First-principles data

At the r2SCAN+rVV10 level, the reaction GeH3CH3(g) → GeH2CH3* + H* (dissociative adsorption) at neighbouring atoms of two dimers in one row (bare Ge and bare Ge) on clean Ge(001)-(2×1) (2.56 nm² cell) shows a Ge-Ge bond length of the newly formed bond in the product of 2.42 angstrom and a H-Ge internuclear distance across the new bond in the optimized product structure of 1.55 angstrom.